{"compound": "BiSbTe3", "space_group": "P2/m", "system": "Al on Sb's site, an ordered alloy", "method": "DD-RSH-CAM", "dNN(Al–Te) at q = 0 [Å]": 2.80, "displacement of Al from the lattice site in charge state 0 [Å]": 0.17}